Simulation summary

| compound | space group | system | method | remark | lattice thermal conductivity at 300 K (1e21 defects/cm³) [W/(m K)] |
|---|---|---|---|---|---|
| 4H-SiC | P63mc | Pd on C's site, 4H polytype, hexagonal (h) C site, charge +2, no free-carrier scattering, averaged over directions | HSE06 (partly with r²SCAN force constants) + T-matrix and Boltzmann transport | the same calculation in r2SCAN missed its lab check on dopants that give free carriers; the defect's scattering is probably a little low; rough, as it's largely extrapolated to long waves; from a small supercell, whose images affect the defect strongly | 37.8 |